Crystal & Case & Functional & Smallest Ti-Ir spacing around the Ti solute [Å] & Smallest Ti-Al spacing around the Ti solute [Å] & Q$_{Bader}$(Ti solute) [e] & V$_{Voronoi}$ of the Ti solute [Å^3] \\
\hline
Σ5 (310)[001] symmetric tilt coincidence-site-lattice boundary in CsCl-type IrAl with Ti occupying the Al site & most stable site, one solute atom per 0.85 nm² & r²SCAN & 2.70 & 3.00 & 1.63 & 16.0 \\